DFT results

| crystal | case | method | harmonic wavenumber of the band's lowest mode [cm-1] | harmonic wavenumber of the band's highest mode [cm-1] |
|---|---|---|---|---|
| otherwise hydrogen-covered silicon (110) face | band of the bend of SiH bonded to three Si (6 modes per cell) at the reacting site before the step Cl* + H* → HCl(g) (at two bonded surface atoms (Si-Cl and Si-H)), 1.3 nm² cell | r²SCAN+rVV10 | 611 | 641 |